Calculated properties

According to r2SCAN+rVV10, InMe3 adsorbed on Si(100)-(2×1), with one Cl on each dimer atom (0.85 intact molecules per nm²) (remark: not checked against measurements; at best metastable, as a reacted form is lower in r2SCAN+rVV10) has an adsorbate binding energy Eb (more negative = stronger binding) of -0.42 eV.

At the RPA@PBEsol//r2SCAN+rVV10 level, H2S adsorbed on α-cristobalite SiO2(101) with 4.9 Cl per nm² (0.61 intact molecules per nm²) (remark: not checked against measurements) shows an adsorbate binding energy Eb (more negative = stronger binding) of -0.14 eV.

At the HSE06-D3//r2SCAN+rVV10 level, HfCp(NMe2)3 adsorbed on fluorinated monoclinic HfO2(001), with 7.6 bridging F per nm² (coverage 0.95 per nm², intact) (remark: not checked against measurements; one of several forms of this termination; the surface is metastable, as it has a lower form) shows an adsorbate binding energy Eb (more negative = stronger binding) of -2.36 eV.

At the r2SCAN+rVV10 level, N2 adsorbed on hydroxylated α-Al2O3(0001), with 15.3 bridging OH per nm² (coverage 0.73 per nm², intact) (remark: not checked against measurements) shows an adsorbate binding energy Eb (more negative = stronger binding) of -0.15 eV.

At the r2SCAN+rVV10//rev-vdW-DF2 level, O-precovered Mo(110) (6.2 O per nm²) with adsorbed MoO2Br2 (supercell area of 1.12 nm²) (remark: the same calculation in rev-vdW-DF2 missed its lab check on clean surfaces; the layer rearranges into a higher form than its reference, and a lower one may exist; it may split as it lands) shows an adsorption energy ΔE_ads (exothermic negative) of -4.80 eV and an adsorption energy penalty vs. the clean surface (positive = weaker binding) of 1.24 eV.